First-principles data

We ran r2SCAN molecular dynamics on one impact of a neutral 4 eV Xe atom on bare Pt(111) surface (impact at 45° to the surface normal on a slab at 0 K, incoming line at perpendicular distances of 0.92 and 1.05 Å from two uppermost Pt atoms, depth positive below the highest host atom and negative above) (remark: one trajectory, not a mean) and found that its substrate kinetic energy Ek at 1.3 fs is 0.00 eV, its substrate kinetic energy Ek at 27.2 fs is 0.00 eV, its substrate kinetic energy Ek at 53.7 fs is 0.00 eV, its substrate kinetic energy Ek at 80.2 fs is 0.00 eV, its substrate kinetic energy Ek at 107.2 fs is 0.01 eV and its substrate kinetic energy Ek at 136.1 fs is 0.10 eV.

We ran r2SCAN molecular dynamics on one impact of a neutral 25 eV He atom on bare W(100) surface (0° off-normal, 0 K slab, initial line of flight 1.87 Å from W in the top layer and 0.60 Å from W at z = 1.5 Å, depth z positive into the slab from the outermost host atom) (remark: one trajectory, not a mean) and found that its substrate kinetic energy Ek at 12 fs is 0.27 eV, its substrate kinetic energy Ek at 12.9 fs is 0.61 eV, its substrate kinetic energy Ek at 17.5 fs is 1.11 eV, its substrate kinetic energy Ek at 22.7 fs is 1.81 eV, its substrate kinetic energy Ek at 26.8 fs is 1.73 eV and its substrate kinetic energy Ek at 30.7 fs is 1.56 eV.

When one impact of a neutral 25 eV Ar atom on surface obtained by adding 10.2 Cl atoms per nm² to pristine Si(100) with tilted dimers in p(2×2) order (incident along the normal, aimed at a point 0.1 Å from the highest atom, which is Cl, on a line that passes 0.10 Å from Cl 1.0 Å above the top and 1.68 Å from Si at the top, slab at 0 K, depths below the host's highest atom, negative above it) is calculated with r2SCAN molecular dynamics (remark: one trajectory, not a mean), the substrate kinetic energy Ek at 463 fs is 7.64 eV and the substrate kinetic energy Ek at 505 fs is 7.53 eV.

When one impact of a neutral 35 eV Ar atom on HfO2(-111) (monoclinic, clean surface) (incident along the normal, aimed at a point 0.1 Å from the middle of the widest gap between the top atoms, on a line that passes 0.30 Å from O 2.0 Å below the top and 1.78 Å from Hf 1.5 Å below the top, slab at 0 K, depths below the host's highest atom, negative above it) is calculated with r2SCAN molecular dynamics (remark: one trajectory, not a mean), the substrate kinetic energy Ek at 28.9 fs is 5.67 eV, the substrate kinetic energy Ek at 39.9 fs is 11.90 eV, the substrate kinetic energy Ek at 83.1 fs is 11.24 eV, the substrate kinetic energy Ek at 115.8 fs is 8.85 eV, the substrate kinetic energy Ek at 130.3 fs is 11.24 eV and the substrate kinetic energy Ek at 158.8 fs is 9.64 eV.

When one impact of a neutral 56 eV Ar atom on (0001) graphite surface (θi = 0° from the normal, aim point 0.1 Å off the center of the widest top-layer gap, impact parameter b = 1.32 Å (top C) and 1.36 Å (top C), T_slab = 0 K, depth = 0 at the topmost host atom, positive downward) is calculated with r2SCAN molecular dynamics (remark: the total energy wasn't well conserved; one trajectory, not a mean), the substrate kinetic energy Ek at 188.8 fs is 22.22 eV and the substrate kinetic energy Ek at 684.5 fs is 15.16 eV.